Simulation summary

Within r²SCAN, the (021) surface plane of Hf3Co (space group Cmcm) is found to have a surface energy of 2.08 J/m².
Within r²SCAN, the (110) surface plane of marcasite FeS2 (space group Pnnm) (NM calculation) (remark: may be polar) is found to have a surface energy of 1.46 J/m².
Within PBEsol, the (023) surface plane of Mg3RhSn (space group Cmcm) is found to have a surface energy of 1.04 J/m².
The (112) surface plane of ThNi2Si2 (space group P4/nmm) (NM calculation) was studied in r²SCAN, where its surface energy equals 1.70 J/m².
The (010) surface plane of Sc3IrO (space group Cmcm) was studied in r²SCAN, where its surface energy equals 1.27 J/m².
Within PBEsol, the (332) surface plane of Th2Tl (space group I4/mcm) is found to have a surface energy of 1.16 J/m².
The (210) surface of CuHg2InS4 (space group Pmn21) was studied in r²SCAN+rVV10, where its surface energy equals 0.46 J/m².
The (100) surface plane of Mg3Ag7In2 (space group I4/mmm) was studied in r²SCAN, where its surface energy equals 0.85 J/m².
Within r²SCAN, the (10-12) surface plane of ScHf (space group P-6m2) is found to have a surface energy of 1.66 J/m².
The (112) surface plane of TbNi2B2C (space group I4/mmm) (NM calculation) was studied in r²SCAN, where its surface energy equals 1.68 J/m².
Within r²SCAN, the (100) surface of Na3W2N5 (space group I41) (remark: may be polar) is found to have a surface energy of 1.12 J/m².
Within r²SCAN, the (31-1) surface plane of Fe2Co13 (space group C2/m) is found to have a surface energy of 2.78 J/m².
The (021) surface of Al5O6(BO3) (space group Cmc21) was studied in r²SCAN+rVV10 (remark: may be polar), where its surface energy equals 1.57 J/m².
Within r²SCAN, the (0001) surface plane of Ca2AsI (space group R-3m) (another cut of the same face) (remark: may be polar) is found to have a surface energy of 0.83 J/m².
The (100) surface plane of NaYMg30O32 (space group P4/mmm) was studied in r²SCAN (remark: may be polar), where its surface energy equals 1.13 J/m².
The (101) surface plane of In4Te3 (space group Pnnm) was studied in r²SCAN+rVV10, where its surface energy equals 0.43 J/m².